At the r2SCAN+rVV10 level, Pb3In2Se3Cl2 in R3m shows a total magnetic moment per atom of 0.00 μB per atom.

At the r²SCAN level, NbOBrCl in C2 shows a total magnetic moment per atom of 0.00 μB per atom.